DFT results

We ran optB88-vdW on MoNi3 in Pmmm and found that its E_form is 0.0 eV per atom.
We ran r2SCAN on Sc₂CrIr₉ in No. 123 and found that its E_form is -0.5 eV per atom.
When Cd₆S₂Se₃Te in No. 8 is calculated with SCAN+rVV10, the hole effective mass (harmonic mean over directions) is 0.272 mₑ.
When Cu2B2SSe3 in P1 is calculated with PBEsol (remark: doubtful: it relaxed to a cell whose proportions differ from the given one's by over 8%), the average volume per atom is 16 Å³ per atom.
When ScPb₂TaO₆ in No. 87 is calculated with TASK, the computed energy band gap is 3.8 eV.
We ran PBEsol+D3 on BaCaCdP2 in Cmc21 (remark: doubtful: it includes the strain energy of another functional's geometry) and found that its E_form is -1.0 eV per atom.
When a 2D sheet of UNI is calculated with r2SCAN (remark: doubtful), the workfunction is 4.5 eV.
When ScTiPbN in P-6m2 is calculated with LDA, the density of electronic states g(E) within roughly 0.4 eV on either side of the Fermi level is 0.569 states/eV per atom.